Simulation summary

| Compound | System | Functional | Remark | Result |
|---|---|---|---|---|
| non-crystalline Si<sub>3</sub>N<sub>4</sub> with 4.3 surface NH<sub>2</sub> and 4.3 surface NH per square nanometer | reaction [C4H8O]* + Ru(PhEt)(Et-chd) → [C4H8O]Ru(PhEt)* + Et-chd (Ru(PhEt)(Et-chd) = (1-ethyl-1,4-cyclohexadiene)(ethylbenzene)ruthenium) at a full inhibitor layer of butanal (bound by butanal → C4H8O*; 0.9 per nm²), 1.16 nm² cell, gas at 10 Pa | transition-state theory on rev-vdW-DF2//r2SCAN+rVV10 | not checked against measurements; a spectator ligand has slipped on or left its metal; from a constrained structure, not a true saddle; its edge-sharing tetrahedra may be unusually reactive; one patch of a glass that a learned potential made; the constraint may raise the top; the slab has a lower form; with estimated vibrations | common logarithm of the forward reaction rate coefficient (per second, from the adsorbed state) at 250 °C -19.7 |
| clean W(110) | reaction Hf(MeCp)2Me(OMe) → C14H19HfO* + H* (by C-H scission; Hf(MeCp)2Me(OMe) = methoxo(methyl)bis(methylcyclopentadienyl)hafnium) at a full inhibitor layer of butylphosphonic acid (bound by BuPO3H2 → PC4H10O3* + ½ H2; 5.4 per nm²), less one molecule per cell,, 1.48 nm² cell, gas at 10 Pa | transition-state theory on optB88-vdW//r2SCAN+rVV10 | not checked against measurements; from a constrained structure, not a true saddle; the reference layer relaxed to a lower form; with estimated vibrations | common logarithm of the forward reaction rate coefficient (per second, from the adsorbed state) at 250 °C -31.9 |
| bare Co(0001) | reaction MoO2Cl2 → MoO2Cl* + Cl* at a full inhibitor layer of aniline (bound by aniline → C6H6N* + ½ H2; 2.0 per nm²), less one molecule per cell,, 1.47 nm² cell, gas at 10 Pa | transition-state theory on optB88-vdW//r2SCAN+rVV10 | not checked against measurements; from a constrained structure, not a true saddle; with estimated vibrations | common logarithm of the forward reaction rate coefficient (per second, from the adsorbed state) at 400 °C 10.4 |
| clean (100)-oriented TiN surface | reaction [C2F3O2]* + Ru(tmm)(CO)3 → [C2F3O2]Ru(tmm)(CO)2* + CO (Ru(tmm)(CO)3 = tricarbonyl(trimethylenemethane)ruthenium) at a full inhibitor layer of CF3COOH (bound by CF3COOH → C2O2F3* + ½ H2; 5.6 per nm²), less one molecule per cell,, 1.78 nm² cell, gas at 10 Pa | transition-state theory on optB88-vdW//r2SCAN+rVV10 | not checked against measurements; from a constrained structure, not a true saddle; its electronic state is in doubt; with estimated vibrations | common logarithm of the forward reaction rate coefficient (per second, from the adsorbed state) at 250 °C -39.5 |